Compound & Space group & System & Method & Remark & Result \\
\hline
Ni3Al & Pm-3m & H trapped at a vacancy of Ni, H next to 5 Ni, including the vacancy's formation, H taken from H2 gas, removed Ni referred to the pure element & r2SCAN+rVV10 on rescaled r2SCAN geometries & not checked against measurements; run without spin, though r2SCAN would give the crystal moments & solution energy (without zero-point energy) 0.98 eV; solution energy (with zero-point energy from r2SCAN) 1.00 eV \\
InGaZnO4 (amorphous, low density, 5.53 g/cm³) & - & O atom (bonded to 1 Ga and 2 Zn; 3.91 Å from the defect) at interstitial H (charge +1; as a hydroxyl; nearest metals Zn at 2.4 Å, Zn at 2.4 Å, Zn at 2.4 Å, Ga at 2.4 Å and In at 2.7 Å) & r2SCAN meta-GGA & such values missed their lab check; a learned potential made the glass & quadrupole coupling C_Q of ¹⁷O 5.34 MHz; field-gradient asymmetry η 0.40 \\
NbBr5* + SiCl3* → NbBr4* + SiBrCl3* on NbSi2(10-12) (Si termination) & - & - & optB88-vdW//rev-vdW-DF2 & this method puts whole depositions too far uphill & reaction energy (each species adsorbed separately) 0.28 eV \\
(42-63) TB in MoP (WC structure) & - & - & LAK + Landauer transport & the same calculation in r2SCAN missed its lab check on pure metals' clean boundaries & specific resistance 2.77 fΩ m²; mean electron reflection probability 63.5 %; Landauer conductance per area 0.2292 ×10¹⁵ S/m² \\
gas-phase dissociation HfCl3(acac) → HfCl2(acac) + Cl & - & acac: acetylacetonato & r2SCAN-D4//ωB97X-D3(BJ) & not checked against measurements & bond dissociation energy at 0 K 4.21 eV \\
GaAl7N8 & Cm & Sb on Al's site, an ordered alloy, on the 4b site with 4 N neighbours at a mean 1.89 Å & HSE06 hybrid DFT & the host's gap may be too narrow & transition level above valence band (0/-2) 4.73 eV; transition level below conduction band (0/-2) 0.50 eV \\
bare (0001) face of ruthenium & - & (ethylcyclopentadienyl)(pyrrolyl)ruthenium adsorbed on a full inhibitor layer of bis(dimethylamino)dimethylsilane (bound by SiMe2(NMe2)2 → SiC6H17N2* + ½ H2; 1.9 per nm²), less one molecule per cell,, A = 1.57 nm² per cell & optB88-vdW//r2SCAN+rVV10 & not checked against measurements & molecular adsorption energy (negative if bound) -1.57 eV \\
CsCl-type IrAl(110) / C11b WSi2(110) junction & - & bottom-to-top order, 11:8 surface-cell match, maximum strain 1.9%, 13° twist between close-packed rows of successive crystals & PBEsol+SOC + Landauer transport & the same calculation in r2SCAN missed its lab check on sharp joins of pure metals; an idealized interface; sensitive to the cell, as the crystal has few channels & specific resistance 20.4 fΩ m²; mean electron reflection probability (incident from the lower IrAl) 87.7 %; mean electron reflection probability (incident from the upper WSi2) 69.8 %; Landauer conductance per area 0.03853 ×10¹⁵ S/m² \\
layered hexagonal (held flat) Al0.75Sc0.25N with Y on 16.7% of the cation sites & - & clamped to the wurtzite phase's (0001) plane at +3% biaxial strain, one quasi-random Al28Sc12Y8N48 cell & r2SCAN+rVV10 & not checked against measurements & lattice constant a 3.452 Å; lattice constant c 4.508 Å \\
dissociative ionization of gaseous SnCl3(NSi2H6) into SnCl2(NSi2H6) + Cl⁺ + 2 e⁻ by electron impact & - & - & PBE0-D3(BJ)//ωB97X-D3(BJ) & not checked against measurements & thermochemical threshold energy at 0 K 16.54 eV \\
F/Ge(100), coverage 7.8 F nm⁻², adsorbed on the clean p(2×2) buckled-dimer reconstruction & - & removal of one surface atom as GeF2(g), surface area of 1.28 nm² per cell & r2SCAN+rVV10 & not checked against measurements; a rebuilt layer, which a real surface needn't reach; an upper bound & removal energy (at the easiest site found, with any ligands taken from the surface) 2.20 eV \\
hexagonal VSi2 & P6222, no. 180 & random substitution of vanadium by silicon, 5.8 defects per 100 lattice sites, i.e. 17% of the V sublattice & r2SCAN on PBEsol geometries & - & density of states at the Fermi level 0.42 states/(eV atom) \\
amorphous oxide of Ga and Zn in the atomic ratio 2:1 & - & Ga atom (bonded to 4 O at 1.81 to 1.87 Å), pristine, quenched model 2 & r2SCAN meta-GGA & such values missed their lab check; a learned potential made the glass & quadrupole coupling C_Q of ⁷¹Ga 16.0 MHz; field-gradient asymmetry η 0.31 \\
freestanding ZrO2 membrane with (-111) faces and 5 cation layers, derived from the monoclinic P21/c polymorph & - & 4 O replaced by 2 F apiece on each surface per 44 Å² cell & r2SCAN+rVV10 & not checked against measurements; the k-mesh can miss a band edge & ionisation energy (mean of both faces) 9.80 eV; electron affinity (mean of both faces) 5.50 eV; calculated band gap (counting any surface states) 4.30 eV \\
reaction Ni(PF3)4(g) + AlH3(N(CH3)3)(g) → NiAl(s) + N(CH3)3(g) + 4 PF3(g) + 3/2 H2(g) & - & - & rev-vdW-DF2 & this method missed its lab check, putting depositions too far uphill & electronic reaction energy 0.61 eV; reaction free energy with each gas at 1 bar (200 °C) -2.79 eV; reaction free energy with each gas at 1 bar (300 °C) -3.43 eV; reaction free energy with each gas at 1 bar (400 °C) -4.06 eV \\
otherwise clean GaN(10-10) & - & reaction Ga(CH3)2* → GaCH3* + CH3* (decomposition of an adsorbed fragment; the group's CH3 moves to a surface Ga atom that is three or more bonds from its site, and its Ga atom bonds to a surface N atom that is two bonds from its site) at two bonded surface atoms (Ga-H and N-Ga(CH3)2), 1.32 nm² cell & ωB97M-V//r2SCAN+rVV10 & not checked against measurements & reaction energy -0.16 eV; reaction energy (to the product, at the best site found) -0.31 eV \\
gas-phase ion-pair formation e⁻ + Ga(allyl)Me → GaMe⁺ + allyl⁻ + e⁻ & - & - & ωB97M-V//ωB97X-D3(BJ) & not checked against measurements & thermochemical threshold energy at 0 K 8.06 eV \\
tetragonal (P42/nmc) ZrO2 doped with 3.12 at.% Ge (cation basis) & - & zero external stress, random alloy modelled by one Zr31GeO64 SQS & HSE06 hybrid DFT & not checked against measurements & calculated band gap (counting any defect levels) 5.74 eV \\
oxygen vacancy (V_O) in amorphous indium gallium zinc oxide with In:Ga:Zn = 5:1:3 & - & 168-atom cell, configuration 5 & HISS + transition-state theory with r2SCAN prefactors & a learned potential made the glass; not checked against measurements & log10 of the defect's diffusivity in cm²/s (charge +2, at 100 °C) -20.0; log10 of the defect's diffusivity in cm²/s (charge +2, at 200 °C) -16.4; log10 of the defect's diffusivity in cm²/s (charge +2, at 300 °C) -13.9; log10 of the defect's diffusivity in cm²/s (charge +2, at 400 °C) -12.2 \\
α-quartz SiO2 & - & substitutional P impurity at the Si site, M_tot = 0 μ_B at q = +1, M_tot = 1 μ_B at q = 0 & r2SCAN meta-GGA & one charge is never the lowest (negative U); from an extrapolated curve; such barriers missed their lab check, and real ones can be far lower & classical capture barrier from the configuration-coordinate curves (electron capture at charge +1) 0.51 eV; Marcus capture barrier (electron capture at charge +1) 0.43 eV; Marcus capture barrier (hole capture at charge 0) 0.18 eV \\
wurtzite BeO & - & substitutional P impurity at the O site, defect charge of -1 & HSE06 hybrid DFT & - & distance from P to Be (the 3 nearest Be) 1.89 Å; stretching force constant between P and Be (the 3 nearest Be) 16.4 eV/Å²; distance from P to Be (the 4th nearest Be) 1.92 Å; stretching force constant between P and Be (the 4th nearest Be) 13.8 eV/Å² \\
layered hexagonal phase of Al0.67Sc0.33N with a boron cation fraction of 8.33%, constrained to stay flat & - & wz (0001) in-plane lattice, ε∥ = -1%, 1 SQS, Al28Sc16B4N48 & HSE06 on r2SCAN+rVV10 geometries & not checked against measurements & highest filled level relative to the wurtzite film's (aligned at the anions) 0.52 eV; lowest empty level relative to the wurtzite film's (aligned at the anions) -0.37 eV \\
formation of [MoO2(C2O4)(H2O)2] and H2O from [MoO2(OH)2(H2O)] and C2H2O4 in aqueous solution & - & ligand, in any protonation state: oxalate & LC-ωPBE-D3(BJ)/SMD//B3LYP-D4 with no outer waters & not checked against measurements, and ωB97M-V/SMD's mean absolute error on binding constants is 8.1 log units & log10 of the equilibrium constant at 25 °C 1.8 \\
intermediate in the aqueous cleavage of the Ga-Sb bond of GaCl2(H2O)-SbH2 (a cluster model of GaSb) by water & - & 3 further explicit waters, in pure water, hydrolysis; at this point: with the bond whole and no new group other than water on the metal & B3LYP-D4/C-PCM & - & Ga-Sb distance (bond to the leaving group) 2.653 Å \\
amorphous 2:3:1 indium-gallium-zinc oxide & - & O atom (bonded to 1 In and 2 Ga; 3.00 Å from the defect) at interstitial H (charge -1; as H on metal; nearest metals Zn at 1.6 Å, Ga at 2.6 Å, Ga at 2.7 Å, Ga at 3.1 Å and Ga at 3.1 Å) & LAK on r2SCAN geometries & such values missed their lab check; a learned potential made the glass; usually not the lowest form at this charge & quadrupole coupling C_Q of ¹⁷O 4.20 MHz \\
amorphous HfF4 model & - & reaction Hf(HCOO)2* + F* + HCOOH(g) → Hf(HCOO)3* + HF(g) at a top Hf atom (originally bonded to 6 F), surface area of 1.39 nm² per cell & rev-vdW-DF2//r2SCAN+rVV10 & not checked against measurements; one site of one small amorphous model & reaction energy of the ligand's uptake -0.07 eV \\
gas-phase reaction GaCl2(OCH2CF3)⁺ → GaCl(OCH2CF3)⁺ (rearranged) + Cl & - & - & ωB97M-V//ωB97X-D3(BJ) & not checked against measurements & dissociation energy at 0 K 1.46 eV \\
amorphous 5:1:6 indium-gallium-zinc oxide & - & O atom (bonded to 2 In and 1 Zn; to 2 In and 2 Zn without the defect; 2.43 Å from the defect) at an O vacancy holding one H (charge +1; as H on metal; the missing O was bonded to 4 In; nearest metals In at 1.9 Å, In at 2.3 Å, In at 2.3 Å, In at 2.4 Å and In at 3.8 Å) & LAK on r2SCAN geometries & such values missed their lab check; a learned potential made the glass & quadrupole coupling C_Q of ¹⁷O 4.44 MHz \\
Rh(111) with adsorbed Rh(PF3)2 & - & - & rev-vdW-DF2 & - & net Bader charge on the adsorbate -0.05 e; work function change on adsorption (one adsorbate per 1.01 nm²) 0.23 eV; highest harmonic wavenumber of the adsorbate 860 cm-1 \\
the reaction Al(C2H5)Cl* → AlCl* + C2H5* on Al-terminated θ-CuAl2(001) & - & - & RPBE//rev-vdW-DF2 & this method puts whole depositions too far uphill & reaction energy (each species adsorbed separately) 0.36 eV \\
amorphous-phase Hf2Si2O5N2 & - & reaction Hf-O + H2O → Hf-OH + H-O of one molecule with one Hf-O bond, O bound to 3 Hf is displaced from Hf with 6 O and 1 N ligands, at a single representative 2.36 Å bond forming Hf–O–Hf angles of 91° and 124° & transition-state theory on r2SCAN+rVV10 & not checked against measurements; a learned potential made the glass; other bonds change too; no tunnelling or back reaction & log10 of the prefactor in s⁻¹ (including the zero-point term, 25 °C) 14.4; log10 of the prefactor in s⁻¹ (including the zero-point term, 400 °C) 13.4; log10 of the prefactor in s⁻¹ (including the zero-point term, 900 °C) 13.2 \\
aqueous cleavage of the Sb-O bond of Sb(OH)2-OSb(OH)2 (a cluster model of the native oxide of a III-V compound of Sb) by HF & - & associative pathway, 3 additional explicit waters, etchant concentration 1 mol/L & ωB97M-V/SMD//B3LYP-D4 & this method missed its lab check & Gibbs energy barrier at 25 °C (largest rise from the reactants or any minimum reached first, even off the path) 46.9 kJ/mol; log10 of the Eyring rate per bond in s⁻¹ (25 °C, 1 mol/L of etchant) 4.6; log10 of the second-order Eyring rate constant per bond in L mol⁻¹ s⁻¹ (25 °C, dilute limit) 6.0 \\